## O on N's site in a stack of orthorhombic Hf0.5Zr0.5O2 between TiN(111) electrodes with 5.6 more O per nm², 1.1 Å inside the electrode from interface 1, at a site bonded to 6 Ti, 6.3×10¹³ per cm²
r2SCAN results
remark: one site in one model; the oxide holds a little charge at the Fermi level; only its sign was checked against measurements
change in n-type Schottky barrier height, ΔSBH_n (positive with rising EWF): 0.00 eV